Computed values

## the aqueous equilibrium C6H11N3O2²⁺ ⇌ C6H10N3O2⁺ + H⁺, ligand, in any protonation state: L-histidinate
LC-ωPBE-D3(BJ)/SMD//B3LYP-D4 with no outer waters and a literature proton hydration energy results
remark: the same calculation in ωB97M-V/SMD missed its lab check; the method's mean absolute error on like measurements is 3.8 log units
pKa at 25 °C: 0.7

## aqueous equilibrium C3H12N2²⁺ ⇌ C3H11N2⁺ + H⁺, ligand, in any protonation state: 1,3-diaminopropane
LC-ωPBE-D3(BJ)/SMD//B3LYP-D4 with no outer waters and a literature proton hydration energy results
remark: the same calculation in ωB97M-V/SMD missed its lab check; the method's mean absolute error on like measurements is 3.8 log units
pKa at 25 °C: 8.3

## deprotonation of [MoO$_{2}$(C$_{2}$H$_{4}$NO$_{2}$)(OH)(H$_{2}$O)] to [MoO$_{3}$(C$_{2}$H$_{4}$NO$_{2}$)(H$_{2}$O)]⁻ and H⁺ in aqueous solution, ligand, in any protonation state: glycinate
r2SCAN-D4/SMD//B3LYP-D4 with no outer waters and a literature proton hydration energy results
remark: the same calculation in ωB97M-V/SMD missed its lab check; the method's mean absolute error on like measurements is 4.0 log units
pKa at 25 °C: 3.2

## deprotonation of [Ag(HSO$_{4}$)(H$_{2}$O)$_{3}$] to [Ag(SO$_{4}$)(H$_{2}$O)$_{3}$]⁻ and H⁺ in aqueous solution, ligand, in any protonation state: sulfate
ωB97M-V/SMD//B3LYP-D4 with 12 explicit outer waters plus a DLPNO-CCSD(T) correction found without them results
remark: the same calculation in ωB97M-V/SMD missed its lab check; the method's mean absolute error on like measurements is 1.9 log units
pKa at 25 °C: 2.2